First-principles data

| compound | system | functional | remark | segregation energy from a substitutional site in bulk Ir (negative if bound) [eV] |
|---|---|---|---|---|
| Si solute at the Σ3 (112)[1-10] STGB in fcc Ir | Ir-site substitution at the site of greatest compression, GB area per solute 0.72 nm² | DFT (r2SCAN) | this method missed its lab check | 0.11 |